r²SCAN+rVV10 predicts that Fm-3m Al(111) on C2/m Y2Si2O7(010), fit 3 (remark: this method failed a lab check: work of separation) has an interfacial work of separation of 1.03 J m-2.
r²SCAN+rVV10 gives TiS$_3$(001) [P2$_1$/m] covered by AgYTe$_2$(001) [P-42$_1$m] an interfacial work of separation of 0.251 J m-2, a d$_{min}$ (film–substrate) of 3.37 angstrom and an interface dipole of -0.0238 eV.